{"compound": "ZnInGaO4", "space_group": "R3m, #160", "system": "arsenic atom occupying an oxygen lattice site, ordered cell, site: O (nearest neighbors 1 Ga, 3 Zn), charge state: -1, defect conc.: 1e20 cm^-3, carrier scattering excluded, directional avg.", "method": "r²SCAN + T-matrix and Boltzmann transport", "remark": "this method missed its lab check on dopants that give free carriers; the defect's scattering is probably a little low; the change in the bonds probably reaches beyond the atoms calculated; the real, disordered material conducts heat much less well", "phonon thermal conductivity at 300 K with defect-induced force-constant changes but no mass difference [W/m·K]": 18.6}
{"compound": "4H-SiC", "space_group": "P63mc", "system": "K on C's site, 4H polytype, hexagonal (h) C site, charge +1, 2 unpaired electrons, no free-carrier scattering, averaged over directions", "method": "r²SCAN + T-matrix and Boltzmann transport", "remark": "this method missed its lab check on dopants that give free carriers; the defect's scattering is probably a little low; leaves out scattering by the defect's spin or reorientation; rough, as it's largely extrapolated to long waves", "lattice thermal conductivity κ_L (300 K, 1e21 defects/cm³) [W/m·K]": 68.7}